Within PBE, TlCaI$_3$ (Cmcm) is found to have a volume of 42 Å³ per atom.
Within r2SCAN, MoNiSi (Pnma) is found to have a volume of 13 Å³ per atom.